First-principles data

amorphous Si₃N₄ surface with 4.3 NH₂ nm⁻² and 4.3 NH nm⁻², reaction [C5H7O2]* + MoOF4 → F* + [C5H7O2]MoOF3 at a full inhibitor layer of acetylacetone (enol) (bound by Hacac + NH2* → C5H7O2* + NH3; 3.4 per nm²), less one molecule per cell,, simulation cell cross-section 1.16 nm² by rev-vdW-DF2//r²SCAN+rVV10 (remark: not checked against measurements; its edge-sharing tetrahedra may be unusually reactive; one patch of a glass that a learned potential made; the slab has a lower form) => reaction energy with the products still adsorbed, referenced to the separated reactants -0.39 eV, overall reaction energy, separated reactants to separated products -0.71 eV
InGaZnO₄ (IGZO) [P2/m], Ga-site Sn neighboring the Zn vacancy, Ga and Zn ordered in rows, charge 0, spin 1/2, about C1 symmetry, nucleus: O with 1 Zn at 2.01 Å and 3 In at 2.14 to 2.18 Å, 2.72 Å from the atom with the most spin by PBEsol on HSE06 geometries (remark: this charge is never the stable one) => isotropic part of the ¹⁷O hyperfine tensor 1.00 MHz, ¹⁷O anisotropic HFCC A_aniso (A∥ = A_iso + 2A_aniso) -11.5 MHz, atomic spin population (Voronoi partitioning) 0.069 electrons
reaction Al(CH3CH(CH2)CH3)(CH3CH(CH3)O)* → Al(CH3CH(CH2)CH3)* + CH3CH(CH3)O* on Al-terminated Al3Ti(110) by harmonic transition-state theory on RPBE//rev-vdW-DF2 (remark: the saddle has no imaginary mode on a rigid slab) => log10(kf/s⁻¹) at 200 °C 4.3, log10(kf/s⁻¹) at 300 °C 5.7, log10(kf/s⁻¹) at 400 °C 6.7, log10 of the reverse rate constant in s⁻¹ at 300 °C, per site at unit coverages 7.4
gaseous O3⁺, doublet, much stretched, cation of: ozone by ωB97X-D3(BJ) (remark: DFT may falsely share the charge between the ion's pieces) => zero-point vibrational energy (ZPVE) 0.148 eV
AlN(101̄0) with one NH₂ adsorbed at each top-layer Al site and one H at each top-layer N site, Al atom (in CH5AlN; bonded to N and C, and to 2 N of the surface) of the adsorbed product of the step N-AlMe2* + NH3 → N-AlMe(NH2)* + CH4 (earlier: AlMe3 monomer binds at N-H and loses Me as CH4), surface coverage 1.08 nm⁻² by PBEsol ΔSCF on r²SCAN+rVV10 geometries (remark: its lab check passed, but had no case like this; the product may have lower forms) => binding energy offset of the aluminum 2p3/2 photoemission peak from the substrate's own peak -0.05 eV
cassiterite (stannic oxide), Sn-site Cu, ground-state structure at each charge state q by r2SCAN (remark: the spin is unsure; the supercell may bias an open shell's anisotropy; not checked against measurements) => biaxial strain coefficient of the formation energy, (001) plane, tensile strain positive, charge state q = 0 50 meV/%, formation energy change per unit tensile strain under [100] uniaxial stress, defect charge 0 10 meV/%
aqueous-phase hydrolysis of the Si-O linkage by H₃O⁺ in the Si(OH)₃-OSi(OH)F₂ cluster representing SiO₂, associative attack at 1 molar etchant, with 3 more water molecules included explicitly by ωB97M-V/SMD//B3LYP-D4 (remark: this method missed its lab check; the change with temperature is unreliable; probably too high, as the hydronium must stay beside the bond) => activation free energy at 80 °C (largest rise from the reactants or any earlier minimum) 96.8 kJ/mol, decadic logarithm of the Eyring–Polanyi rate per bond in s⁻¹ at 80 °C with etchant at 1 mol dm⁻³ -1.4, activation free energy at 160 °C (largest rise from the reactants or any earlier minimum) 112.5 kJ/mol, decadic logarithm of the Eyring–Polanyi rate per bond in s⁻¹ at 160 °C with etchant at 1 mol dm⁻³ -0.6
H/Si(001)-(2×1), H-covered everywhere but the reaction site, reaction AsH2* + H* → AsH* + H2(g) (elimination from an adsorbed fragment; the group's H leaves with the other site's H) at the two atoms of one dimer (Ge-AsH2 and Ge-H), periodic surface cell, 2.36 nm² by HSE06-D3(BJ)//r²SCAN+rVV10 (remark: not checked against measurements) => reaction energy to the separated products at the best site found 0.93 eV
clean copper (111) surface, reaction [C5H4N]* + Hf(OtBu)4 → OtBu* + [C5H4N]Hf(OtBu)3* (Hf(OtBu)4 = tetrakis(tert-butoxo)hafnium) at a full inhibitor layer of pyridine (bound by pyridine → C5H4N* + ½ H2; 4.7 per nm²), less one molecule per cell,, cell footprint 1.48 nm², gas pressure set to 10 Pa by transition-state theory on optB88-vdW//r²SCAN+rVV10 (remark: not checked against measurements; a surface atom is drawn up, over an unknown barrier; from a constrained structure, not a true saddle; with estimated vibrations) => log10 of the rate constant from the adsorbed state in s⁻¹ at 250 °C -14.2
surface step SiF* + H* → HF* + Si* over Si-terminated CoSi₂(111) by harmonic transition-state theory on RPBE//rev-vdW-DF2 => 200 °C forward rate constant per site at unit coverages, log10(k/s⁻¹) -10.3, 300 °C forward rate constant per site at unit coverages, log10(k/s⁻¹) -6.1, 400 °C forward rate constant per site at unit coverages, log10(k/s⁻¹) -3.2, log10 of the reverse rate constant in s⁻¹ at 300 °C, per site at unit coverages 5.4
non-crystalline SiO₂ with 4.1 surface OH groups per square nanometer, TiCl4 adsorbed on a full inhibitor layer of acetic acid (bound by AcOH + OH* → C2H3O2* + H2O; 3.4 per nm²), simulation cell cross-section 1.45 nm² by transition-state theory on HSE06-D3(BJ)//r²SCAN+rVV10 (remark: not checked against measurements; one patch of a glass that a learned potential made; the slab has a lower form; with estimated vibrations) => activation energy of non-dissociative desorption at 250 °C (Arrhenius) 0.86 eV, log10[k_des,mol (s⁻¹)] at 150 °C 7.4, log10[k_des,mol (s⁻¹)] at 250 °C 9.4, log10[k_des,mol (s⁻¹)] at 350 °C 10.7
Ir [Fm-3m], step along [010] on the (100) surface, unreconstructed, one layer high by r²SCAN+rVV10 on rescaled PBEsol geometries (remark: this method missed its lab check) => isolated-step energy per unit length (extrapolated from terrace widths of 5.8 to 13.4 Å) 129.7 meV/Å